First-principles data

monoclinic Mo2As3 [C2/m] was studied in PBEsol, where its volume per atom equals 16.9 Å3/atom.
monoclinic AgAuN2O6 [P2] was studied in HSE06, where its volume per atom equals 14.8 Å3/atom.